{"compound": "intermetallic Mg2Pt3Zn", "space_group": "#65", "method": "r²SCAN", "density of states at the Fermi level with spin-orbit coupling [per eV per atom]": 0.21, "E_coh with spin-orbit coupling [eV per atom]": 4.17}
{"compound": "Cs4NaPu3O12 (cesium sodium plutonium oxide)", "space_group": "#87", "method": "r²SCAN+U", "Pu–O nearest-neighbor distance [angstrom]": 1.83, "Na–O nearest-neighbor distance [angstrom]": 2.54, "Cs–O nearest-neighbor distance [angstrom]": 3.12}